Calculated properties

Compound; System; Theory; Remark; Quadrupole coupling C_Q of ¹¹⁵In [MHz]
amorphous InGaZnO_x (In/Ga/Zn molar ratio 2/1/2); In atom (bonded to 5 O at 2.06 to 2.21 Å), defect-free quenched configuration #2; LAK on r²SCAN geometries; "such values missed their lab check, which had only other elements; a learned potential made the glass"; 115